{"formula": "rock-salt NaCl", "sg": "No. 225", "xc": "r2SCAN+rVV10", "polycrystalline shear modulus G [GPa]": 18.1, "polycrystalline Young's modulus E [GPa]": 45.1, "Poisson's ratio of a randomly oriented polycrystal": 0.245, "elastic modulus C11 [GPa]": 65.6, "elastic modulus C12 [GPa]": 11.4, "elastic modulus C13 [GPa]": 11.4, "expt.": "shear modulus 15 GPa (cubic, polycrystal, 293 K), Young's modulus 42 GPa (single crystal, whisker, along its axis), Poisson's ratio 0.25 (rock salt), C11 48.5 GPa (rocksalt), C12 12.6 GPa (NaCl structure, 298 K, adiabatic)"}